Calculated properties

4H-carborundum (No. 186), Ge-vacancy pair ($\mathrm{Ge_{Si}}$–$\mathrm{V_{C}}$), hexagonal Si site plus cubic (k) C site, M(q = +1) = 1 μ_B, M(q = 0) = 0 μ_B; r2SCAN (remark: such energies were too low in their lab check); vertical emission energy for radiative capture of an electron by the defect in charge state +1 0.60 eV; vertical absorption energy for exciting an electron from the defect at charge 0 to the conduction band 1.84 eV; vertical transition energy for radiative hole capture, initial charge state 0 0.76 eV; vertical absorption energy for exciting a valence band electron to the defect at charge +1 2.01 eV
Si2N2O (Cmc21), Cu on Si's site, net spin 1 μB at charge -2 and 0 μB at charge -3; r2SCAN (remark: such energies were too low in their lab check); vertical emission energy for radiative capture of an electron by the defect in charge state -2 0.12 eV; vertical absorption energy for exciting an electron from the defect at charge -3 to the conduction band 1.75 eV; vertical transition energy for radiative hole capture, initial charge state -3 3.88 eV; vertical absorption energy for exciting a valence band electron to the defect at charge -2 5.51 eV
wurtzite zinc monoxide (No. 186), Te substitutional on O ($\mathrm{Te_{O}}$), total magnetic moment 0 μB for q = +2 and 1 μB for q = +1; DD-r2SCAN (remark: a lower electronic state was found; such values missed their lab check); vertical emission energy for radiative capture of an electron by the defect in charge state +2 0.26 eV; vertical absorption energy for exciting a valence band electron to the defect at charge +2 3.09 eV
hexagonal germanium(IV) oxide, N substitutional on O ($\mathrm{N_{O}}$), net magnetization 1 μB (q = +2), 2 μB (q = +1), metastable geometry for q = +1; DD-r2SCAN (remark: it has rearranged away from the named sites; the same atoms are lower as another defect; such values missed their lab check); vertical emission energy for radiative capture of an electron by the defect in charge state +2 1.76 eV; vertical absorption energy for exciting an electron from the defect at charge +1 to the conduction band 6.12 eV; vertical transition energy for radiative hole capture, initial charge state +1 1.70 eV; vertical absorption energy for exciting a valence band electron to the defect at charge +2 6.06 eV
monoclinic hafnium(IV) oxide (No. 14), In-Nb pair ($\mathrm{In_{Hf}}$–$\mathrm{Nb_{Hf}}$), net magnetization 1 μB (q = -1), 2 μB (q = -2), metastable geometry for q = -1; HISS (remark: the pair isn't bound at some charges; the host also self-traps holes; such values missed their lab check); vertical transition energy for radiative hole capture, initial charge state -2 4.29 eV; vertical absorption energy for exciting a valence band electron to the defect at charge -1 6.29 eV
diamond cubic elemental silicon, Sb-Si pair ($\mathrm{Sb_{Si}}$–$\mathrm{Si_{i}}$), net magnetization 0 μB (q = +3), 1 μB (q = +2), metastable geometry for q = +2; r2SCAN (remark: the pair isn't bound at some charges; such energies were too low in their lab check); vertical emission energy for radiative capture of an electron by the defect in charge state +3 0.55 eV; vertical absorption energy for exciting a valence band electron to the defect at charge +3 0.23 eV
zincblende gallium monophosphide, Os substitutional on Ga ($\mathrm{Os_{Ga}}$), total magnetic moment 1 μB for q = 0 and 2 μB for q = -1; HSE06 (remark: the spin is unsure; such energies were too low in their lab check); vertical emission energy for radiative capture of an electron by the defect in charge state 0 0.57 eV; vertical absorption energy for exciting an electron from the defect at charge -1 to the conduction band 0.92 eV; vertical transition energy for radiative hole capture, initial charge state -1 1.34 eV; vertical absorption energy for exciting a valence band electron to the defect at charge 0 1.69 eV
wurtzite GaN (P63mc), Cd on Ga's site next to a vacancy of Ga, net spin 3 μB at charge -1 and 2 μB at charge -2; r2SCAN (remark: the spin is unsure; the pair isn't bound at some charges; such energies were too low in their lab check); vertical emission energy for radiative capture of an electron by the defect in charge state -1 0.76 eV; vertical absorption energy for exciting an electron from the defect at charge -2 to the conduction band 1.47 eV; vertical transition energy for radiative hole capture, initial charge state -2 0.90 eV; vertical absorption energy for exciting a valence band electron to the defect at charge -1 1.60 eV
rutile TiO2 (P42/mnm), Ru on Ti's site, net spin 3 μB at charge +1 and 2 μB at charge 0, in a metastable form at charge +1; HISS (remark: depends on the cell's size; the host also self-traps holes; such values missed their lab check); vertical transition energy for radiative hole capture, initial charge state 0 0.93 eV; vertical absorption energy for exciting a valence band electron to the defect at charge +1 2.74 eV
baddeleyite (zirconium(IV) oxide), Zr self-interstitial ($\mathrm{Zr_{i}}$), total magnetic moment 0 μB for q = +2 and 1 μB for q = +1; DD-r2SCAN (remark: a lower electronic state was found; the host also self-traps holes; such values missed their lab check); vertical transition energy for radiative hole capture, initial charge state +1 3.62 eV; vertical absorption energy for exciting a valence band electron to the defect at charge +2 5.14 eV
beta-Ga2O3 (C2/m), Be on Ga's site, on the Ga site with 4 O neighbours at a mean 1.84 Å, net spin 1 μB at charge 0 and 0 μB at charge -1; HSE06 (remark: such energies were too low in their lab check); vertical emission energy for radiative capture of an electron by the defect in charge state 0 1.41 eV; vertical absorption energy for exciting an electron from the defect at charge -1 to the conduction band 4.15 eV
cubic yttrium sesquioxide, N substitutional on O ($\mathrm{N_{O}}$), total magnetic moment 1 μB for q = +2 and 0 μB for q = +1; DD-r2SCAN (remark: one charge is never the lowest (negative U); the spin is unsure; such values missed their lab check); vertical emission energy for radiative capture of an electron by the defect in charge state +2 2.70 eV; vertical absorption energy for exciting an electron from the defect at charge +1 to the conduction band 5.41 eV
wurtzite aluminium nitride, Ti-H pair ($\mathrm{Ti_{Al}}$–$\mathrm{H_{i}}$), net magnetization 1 μB (q = +1), 0 μB (q = 0), metastable geometry for q = +1; HISS (remark: one charge is never the lowest (negative U); such values missed their lab check); vertical emission energy for radiative capture of an electron by the defect in charge state +1 3.60 eV; vertical absorption energy for exciting an electron from the defect at charge 0 to the conduction band 6.13 eV; vertical transition energy for radiative hole capture, initial charge state 0 0.49 eV; vertical absorption energy for exciting a valence band electron to the defect at charge +1 3.02 eV
theta-aluminum(III) oxide, N substitutional on O ($\mathrm{N_{O}}$), O site surrounded by 4 Al atoms averaging 1.93 Å away, m$_{tot}$(q = 0) = 1 μB, m$_{tot}$(q = -1) = 0 μB, q = 0 not in its ground-state configuration; DD-r2SCAN (remark: such values missed their lab check); vertical emission energy for radiative capture of an electron by the defect in charge state 0 3.61 eV; vertical absorption energy for exciting an electron from the defect at charge -1 to the conduction band 7.14 eV; vertical transition energy for radiative hole capture, initial charge state -1 1.51 eV; vertical absorption energy for exciting a valence band electron to the defect at charge 0 5.04 eV
C (carbon) (No. 227), Au on a lattice site ($\mathrm{Au_{C}}$), total magnetic moment 2 μB for q = +1 and 3 μB for q = 0; HSE06 (remark: the spin is unsure; such energies were too low in their lab check); vertical emission energy for radiative capture of an electron by the defect in charge state +1 3.44 eV; vertical absorption energy for exciting an electron from the defect at charge 0 to the conduction band 3.78 eV; vertical transition energy for radiative hole capture, initial charge state 0 1.51 eV; vertical absorption energy for exciting a valence band electron to the defect at charge +1 1.85 eV